First-principles data

formula & symmetry & theory & remark & ΔHf [eV per atom] \\
\hline
AsB3PSb & P3m1 & PBEsol & - & 0.08 \\
O2P2S3Sr2 & C2/m & HSE06 & - & -1.51 \\
HfMoPtTi & P4mm & PET-OMat-S (machine-learned potential) & - & -0.61 \\
MgNaP & P4/nmm & PET-MAD-S 1.6 (machine-learned potential) & - & -0.77 \\
B19 VPt & Pmma & mBEEF & - & -0.71 \\
AgLa3Mg2 & P4/mmm & MS0 & - & -0.19 \\
InY4Zn & P4/mmm & HSE06 & - & -0.33 \\
AlLa3 & Pm-3m & HSE06 & doubtful: it includes the strain energy of another functional's geometry & -0.20 \\